Computed values

Q: What does DFT (PBEsol) give for ZnBeS2 (space group P3m1) (-1% strain applied along the [1-100] axis)?
A: The volume is 16.6 Å³ per atom.

Task: estimate the r2SCAN meta-GGA result for Sn2Au (space group Pnnm) ((010) plane strained biaxially by +4.5%) (remark: doubtful).
Answer: energy relative to the unstrained cell 9.241 meV/atom

Q: What does HSE06 hybrid DFT give for ZnAgAsO4 (space group I-4) (remark: doubtful: two programs disagree under PBEsol)?
A: The lattice constant c is 8.369 Å.

Q: What does r2SCAN meta-GGA give for V3Ta2WC6 (space group P4mm)?
A: The calculated band gap is 0.00 eV.

Task: estimate the DFT (PBEsol) result for Ga5P4As (space group Imm2) (on the lattice of Al5P4As).
Answer: calculated smallest direct gap 1.322 eV
As measured, GaP0.8As0.2 (alloy, F-43m) has a smallest direct gap of 2.44 eV (polycrystal, 1e+17 carriers per cm³, 300 K, electroreflectance).

Q: What does HSE06 hybrid DFT give for Ag2KCsO4 (space group C2) ((001) plane strained biaxially by -1%)?
A: The calculated smallest direct gap is 3.123 eV.

Q: What does r²SCAN+SOC give for ZrAl3-type InPd3?
A: The volume is 16.0 Å³ per atom.

Q: What does r2SCAN meta-GGA give for CdZn3Ir2Sr2 (space group Pm)?
A: The density is 7.754 g/cm³, the mean distance to the nearest neighbour is 2.668 Å, the lattice constant a is 5.961 Å, the lattice constant b is 4.396 Å, the lattice constant c is 7.514 Å and the β of the conventional cell is 109.3 °.